Calculated properties

Q: What does r²SCAN+rVV10 give for trigonal Mg2Al2Te5 (#164)?
A: The ΔE(VB1–VB2) is 0.00 eV.

Task: estimate the r²SCAN result for Ba3Y2MoO9 (C2/c).
Answer: ΔE(VB1–VB2) 0.00 eV

Q: What does r²SCAN give for monoclinic Zn3O(SO4)2 (#11)?
A: The ΔE(VB1–VB2) is 0.32 eV.

Task: estimate the r²SCAN+rVV10 result for K2NdYS4 (P2/m).
Answer: ΔE(VB1–VB2) 0.00 eV

Q: What does r²SCAN give for hexagonal SrLaSi4N7 (#186)?
A: The ΔE(VB1–VB2) is 0.21 eV.

Q: What does r²SCAN give for SrSiO3 (P212121)?
A: The ΔE(VB1–VB2) is 0.00 eV.

Task: estimate the r²SCAN result for CaInTaO5 (C2/c).
Answer: ΔE(VB1–VB2) 0.33 eV

Q: What does r²SCAN give for Na5AlS4 (P21/m)?
A: The ΔE(VB1–VB2) is 0.00 eV.